Simulation summary

* Ca2Pd2Ga (Fdd2): r²SCAN electronic density of states near the Fermi level (within about 0.4 eV) 0.433 states/eV per atom
* Sb (elemental antimony) (I4₁/amd, No. 141): GGA-PBEsol electronic density of states near the Fermi level (within about 0.4 eV) 0.541 states/eV per atom